Simulation summary

- CuCl(110) facet, ligand transfer Cl* + Zn(CH3)2 → CH3* + ZnCl(CH3), which hands CH3 to a top Cu atom (originally bonded to 3 Cl), 1.60 nm² cell: RPBE//r2SCAN+rVV10 (remark: r2SCAN+rVV10 missed its lab check on barriers; a lower path may exist; the product has a lower form; the whole slab distorted, so it may not be the real surface) overall barrier including desorption (largest rise from any state to a later one) 0.87 eV
- Si, complex of a substitutional Au dopant and Mn in an interstitial position, charge -1, spin 5/2, about C3v symmetry, nucleus: Au with 4 Si at 2.33 to 2.43 Å and 1 Mn at 2.52 Å, part of the defect, 2.52 Å from the atom with the most spin: DD-PBE0 on HSE06 geometries (remark: sensitive to the k-mesh) spin density integrated over the atom's Voronoi cell 0.068 electrons
- a-SiO2/a-InGaZnO4 stack (model 2), O atom (bonded to 2 Ga at 1.84 to 1.86 Å and 1 Zn at 2.06 Å; 2.6 Å from the defect's centre; 3.3 Å into the amorphous InGaZnO4 from the interface) at an O vacancy with 2 N in place of 2 O beside it (charge +5; spin moment 1 μB; 4.0 Å into the amorphous InGaZnO4 from the interface) in a stack: HSE06 hybrid DFT (remark: one small model of the interface; includes a wider rearrangement of the stack; an unsure alignment; atoms move off their sites; the defect has rebonded away from its first site) O IAO charge (ground state) -0.89 e
- interstitial carbon near the 4H-SiC(1-100)/SiO2 interface, 5.1 Å into the amorphous SiO2 from interface 2, bonded to 1 O + 1 Si at charge +2, bonded to 1 O + 2 Si at charge -2: HSE06 hybrid DFT (remark: one site in one model; one charge is only metastable; includes a wider rearrangement of the stack; its depth differs with its charge; this method missed its lab check) trap energy ET − EV for the 0/-1 transition, with EV of 4H-SiC 3.63 eV, EC − ε(0/-1) of 4H-SiC -0.50 eV, Fermi level above the amorphous SiO2 VBM at which charge states 0 and -1 have equal formation energy 5.99 eV, Ec − E(0/-1), amorphous SiO2 1.48 eV, trap energy ET − EV for the -1/-2 transition, with EV of 4H-SiC 4.61 eV, EC − ε(-1/-2) of 4H-SiC -1.48 eV
- amorphous oxide of Ga and Zn in the atomic ratio 5:1, Ga atom (bonded to 5 O; 3.54 Å from the defect) at an O vacancy (charge +2; the missing O was bonded to 3 Ga; nearest metals Ga at 1.9 Å, Ga at 2.2 Å, Ga at 2.3 Å, Ga at 3.0 Å and Ga at 3.5 Å): r2SCAN meta-GGA (remark: not checked against measurements; a learned potential made the glass; without the cell's charged background, about 0.2 eV higher per unit of positive charge; with the core hole its sign may differ) ΔEB(Ga 1s, initial state) with respect to the pristine-film Ga average 0.03 eV, change in the atom's initial-state Ga 1s binding energy on introducing the defect 0.09 eV
- the gas-phase reaction Ru(acac)2(CO)2 + C6H5OH → Ru(OC6H5)(acac)(CO)2 + Hacac, second reactant: a molecular model of a phenolic hydroxyl; surface modeled: an oxidised carbon mask, or a resist; Hacac: acetylacetone (enol), acac: acetylacetonate: ωB97M-V//ωB97X-D3(BJ) (remark: not checked against measurements; the saddle lies below the separated products) singlet TS enthalpy relative to isolated reactants (T = 298 K) 2.0 kJ/mol
- a-GeS2, one NH3 molecule, at one cell's lowest site, centred 2.81 Å from the nearest atom of the undisturbed glass, closest contact N to Ge 2.00 Å, at rest: r2SCAN+rVV10 (remark: a learned potential made the glass; bonds of the glass change) 7th highest harmonic frequency from the guest-only partial Hessian 800 cm^-1, 8th highest harmonic frequency from the guest-only partial Hessian 720 cm^-1, 9th highest harmonic frequency from the guest-only partial Hessian 440 cm^-1, 10th highest harmonic frequency from the guest-only partial Hessian 290 cm^-1, 11th highest harmonic frequency from the guest-only partial Hessian 180 cm^-1, 12th highest harmonic frequency from the guest-only partial Hessian 160 cm^-1
- cubic Y2O3 (Ia-3), complex of a N-for-O substitution and an O-site vacancy, charge 0, spin 1/2, about C1 symmetry, nucleus: O with 4 Y at 2.22 to 2.35 Å, 2.22 Å from the atom with the most spin: DD-PBE0 on HSE06 geometries isotropic hyperfine interaction with the oxygen-17 nucleus -13.1 MHz, anisotropic ¹⁷O hyperfine coupling constant b (A∥ = a + 2b) -3.17 MHz, ¹⁷O quadrupole coupling constant 0.80 MHz, spin density integrated over the atom's Voronoi cell 0.053 electrons
- Ti (P6_3/mmc), freestanding (10-11) thin film (t = 0.67 nm), 6 atomic layers, both faces Ti-terminated and cut 0.37 Å above the next layer: RPBE on rescaled r2SCAN geometries (remark: not checked against measurements) formation energy per atom relative to the parent bulk crystal at 0 K 0.590 eV/atom, excess energy per unit nominal surface area at 0 K 1.79 J/m^2
- C (Fd-3m), complex of a substitutional S dopant and H in an interstitial position, net spin 1 μB at charge 0 and 0 μB at charge -1: HSE06 hybrid DFT (remark: such barriers missed their lab check, and real ones can be far lower) classical electron trapping barrier from configuration-coordinate potential energy curves, defect charge 0 before capture 0.04 eV, activation barrier for capture of an electron at charge 0, Marcus model 0.04 eV
- unsupported (0001)-oriented slab of 6 cation layers from the P-3m1 hexagonal polymorph of La2O3, indexed on a 3.9 × 3.9 × 6.1 Å cell, 2×2 cell, bare, doped with 1 Si for La and 1 N for O per 53 Å² cell, dopants in the outermost cation layer: r2SCAN+rVV10 (remark: not checked against measurements; includes a lasting rearrangement of the host) solution energy (taking up α-cristobalite and NH3 and giving off hexagonal La2O3 and H2O) 1.866 eV per Si, change in the vacuum level difference across the slab relative to the undoped slab (surface closer to the dopants minus surface farther away) -0.46 eV
- clean m-ZrO2(-111), F atom (bonded to W; F-W 1.83 Å; one of 2 alike) of intact adsorbed WF6, coverage 0.75 per nm²: r2SCAN ΔSCF on r2SCAN+rVV10 geometries (remark: not checked against measurements; at best metastable, as a reacted form is lower; less sure, as electrons probably drifted into a level that the hole pulls down) ΔBE(F 1s) vs. F bonded to W in WF6(g) -2.30 eV, final-state contribution to the F 1s core-level shift relative to F bonded to W in gas-phase WF6 -1.56 eV
- ordered Hf0.5Zr0.5O2 (Pc), complex of an Al-for-Zr substitution and a Ti-for-Hf substitution, polar orthorhombic phase, Hf and Zr in alternate (001) planes, charge -1, atom: Ti with 7 O at 1.89 to 2.62 Å, part of the defect: PBEsol ΔSCF on r2SCAN geometries (remark: such values missed their lab check, which had only other elements) Ti 2p core-level shift with respect to Ti_Hf in the 0 charge state -0.37 eV
- one He atom on free-standing monolayer h-BN with a triangular 16-atom hole (ten B and six N) whose 12 rim atoms are replaced by O, the relaxed defect's two sides differ, and one is called the upper: r2SCAN+rVV10 (remark: r2SCAN+rVV10 missed its lab check on the few such cases measured) physisorption energy on the upper side, negative if bound -0.007 eV
- SiCl4 adsorbed on Co/Si-terminated CoSi(100) precovered with 0.6 iPr-dad per nm², 1.56 nm² cell, iPr-dad: 1,4-diisopropyl-1,4-diazabutadiene: RPBE//rev-vdW-DF2 (remark: the same calculation in rev-vdW-DF2 missed its lab check on clean surfaces; the clean surface's cell may differ in width) ΔE_ads relative to the clean surface (positive = weaker adsorption) 0.20 eV
- amorphous HfO2 slab bearing 6.7 OH per square nanometer of surface, band of the O-H stretch of OH bonded to Hf (one mode per cell) at the reacting site before the step O-H* + SiMe3(NMe2) → O-SiMe3* + HNMe2, 1.2 nm² cell: r2SCAN+rVV10 (remark: one small patch, and a learned potential made the glass) bond length averaged over the stretching bonds 0.959 Å, Cartesian force constant of the bonded pair projected onto the bond axis 50.8 eV/Å²
- α-cristobalite SiO2(101) with a single-silanol density of 4.9 nm⁻², reaction O-Y(C5H5)2* + H2O → O-Y(C5H5)(OH)* + CpH (co-reactant's ligand exchange; following O-H* + YCp3 → O-Y(C5H5)2* + CpH; the grafted Y is bonded to one O and one OH of the surface), 1.63 nm² cell: r2SCAN+rVV10 Y-C distance at the transition state (a bond that the reaction breaks, longest of 5) 2.93 Å, lower limit for the imaginary reaction-coordinate frequency of the activated complex 557 cm^-1
- aqueous cleavage of the Si-O bond of Si(CH2NH2)(OH)2-OSiH3 (a cluster model of a low-k film or a silane's monolayer) by HF with H3O⁺, 3 further explicit waters, etchant at 1 mol/L, its parts already together, associative path: r2SCAN-D4/SMD//B3LYP-D4 (remark: this method missed its lab check; in ωB97M-V/SMD it lies below a neighboring minimum, so is no barrier from that side) TS2 free energy referenced to the free reactants (H-transfer step, T = 25 °C) -45.1 kJ/mol
- amorphous oxide of Ga and Zn in the atomic ratio 1:1, O atom (bonded to 2 Ga and 1 Zn; 2.73 Å from the defect) at an O vacancy holding two H (charge +2; as one H on metal and a hydroxyl; the missing O was bonded to 2 Ga and 1 Zn; nearest metals Ga at 1.5 Å, Zn at 2.4 Å, Ga at 2.5 Å, Zn at 3.1 Å and Zn at 3.3 Å): LAK on r2SCAN geometries (remark: such values missed their lab check; a learned potential made the glass) ¹⁷O quadrupolar coupling constant C_Q 4.09 MHz
- pristine MgO (100) facet, C atom (in C4F5; bonded to 2 C and F; C-C 1.33 to 1.40 Å, C-F 1.44 Å) of reacted hexafluorobutadiene (split into C4F5 (on Mg and O) and F (on Mg)), coverage 0.71 per nm²: r2SCAN ΔSCF on r2SCAN+rVV10 geometries (remark: its lab check passed, but had no case like this; other products may be lower) C 1s binding energy (referenced to the vacuum level of the adsorbate-free surface, calibrated to one measured line) 291.81 eV
- ZnInGaO4 (R3m), P on Zn's site, ordered model, charge +3, no free-carrier scattering, averaged over directions: PBEsol (partly with r2SCAN force constants) + T-matrix and Boltzmann transport (remark: the same calculation in r2SCAN missed its lab check on dopants that give free carriers; the defect's scattering is probably a little low; the real, disordered material conducts heat much less well) critical defect concentration for a 50% drop in κL at room temperature 4e+20 per cm³
- gas-phase formation of Si(OCH3)3(SCH3) and CH3OH from Si(OCH3)4 and CH3SH by protonolysis: ωB97M-V//ωB97X-D3(BJ) (remark: this method missed its lab check on activation energies) singlet TS enthalpy relative to isolated reactants (T = 298 K) 127.9 kJ/mol
- bare W(110), C atom (in C4O4W; bonded to O and W, and to 3 W of the surface; one of 2 alike) of the adsorbed product of the step W(CO)5* → W(CO)4* + CO* (earlier: W(CO)6 dissociates at its bond to CO), coverage 0.88 per nm²: PBEsol ΔSCF on r2SCAN+rVV10 geometries (remark: its lab check passed, but had no case like this; the product may have lower forms) binding energy of the C 1s photoemission line (zero at the Fermi level, calibrated using one measured line) 284.59 eV
- AlRu (Pm-3m), Zr-for-Ru substitution: PBEsol on r2SCAN geometries (remark: not checked against measurements) defect formation energy of dissolved Zr, chemical potentials fixed by bulk Zr and bulk Ru 0.49 eV
- hexagonal La2O3 (P-3m1), complex of a Si-for-La substitution and a Zr-for-La substitution, charge +1, spin 1/2, about Cs symmetry, nucleus: La with 7 O at 2.37 to 2.65 Å, 3.6 Å from the atom with the most spin, mean of 2 alike: HSE06 hybrid DFT (remark: hardly checked against measurements for such a metal; this charge is never the stable one; the isotropic part lacks core polarization) ¹³⁹La A-tensor principal component (smallest in magnitude) -0.96 MHz, principal ¹³⁹La hyperfine coupling of second-largest magnitude -1.91 MHz, ¹³⁹La A-tensor principal component (largest in magnitude) 10.2 MHz
- InAl3As4 (P-43m), B on In's site, an ordered alloy, in the growth that favours it most, with chemical potentials relative to the elements of -0.24 eV for B and -0.78 eV for In: r2SCAN with HSE06 band edges (remark: not checked against measurements) ΔEf(q = 0) with the Fermi energy at the VBM 1.23 eV, formation energy (EF = Eg/2) 1.23 eV
- NiSi (Pnma), Os-for-Ni substitution, rich limits set by the pure elements or spontaneous vacancies, ignoring other compounds: optB86b-vdW on r2SCAN geometries (remark: not checked against measurements) solution energy of Os under Ni-rich conditions, relative to bulk Os 0.47 eV, solution energy of Os under Si-rich conditions, relative to bulk Os -0.51 eV
- BAs (F-43m), B-site Fe at the 30° As-core Shockley partial, Burgers vector 1/6⟨112⟩, line along ⟨110⟩, glide plane (111), core structure: glide set, with its core atoms paired along the line, one defect per 13.5 Å of line: r2SCAN meta-GGA (remark: this method missed its lab check in Si; the core shifts or is rebuilt, so it depends on the defects' spacing) Eb to the dislocation (q = 0, Eb > 0 attractive) 1.31 eV
- elementary step Al(CH3)Cl* + * → AlCl* + CH3* on Al-terminated Ni2Al3(10-11): RPBE//rev-vdW-DF2 (remark: this method puts whole depositions too far uphill) reaction energy at infinite separation of the adsorbed species -0.53 eV
- Ir(111) surface with a (2×2) overlayer of O in fcc hollows at 0.25 ML coverage, band of the skeletal bend at CH bonded to two C and Ir (mixed with the skeletal bend at Ir bonded to two C and 9 Ir; bend of CH bonded to two C and Ir; the highest in wavenumber of 4 such; 2 modes per cell) at the reacting site after the step RuCp2 → Ru(C5H5)* + C5H5*, 1.0 nm² cell: r2SCAN+rVV10 (remark: not checked against measurements; the product may have lower forms) surface-normal component of the infrared intensity per cell 0.4 km/mol
- Pt (Fm-3m), substitutional Y on the Pt site at the 1/2⟨110⟩ 60° dislocation, Burgers vector 1/2⟨110⟩, line along ⟨110⟩, glide plane (111), one defect per 8.3 Å of line: RPBE on PBEsol geometries (remark: the same calculation in r2SCAN missed its lab check in other metals) binding energy to the dislocation (positive = attractive) 0.74 eV
- Mn monomer at an A step (square microfacet) on Cu(111): transition-state theory on PBEsol with r2SCAN+rVV10's prefactor (remark: the same calculation in r2SCAN+rVV10 missed its lab check on barriers; the prefactor is assumed, and may be tenfold off) kex,down per path (T = 25 °C) 810000 s⁻¹, kex,down per path (T = 100 °C) 1.5e+07 s⁻¹, kex,down per path (T = 250 °C) 4.1e+08 s⁻¹, kex,down per path (T = 400 °C) 2.6e+09 s⁻¹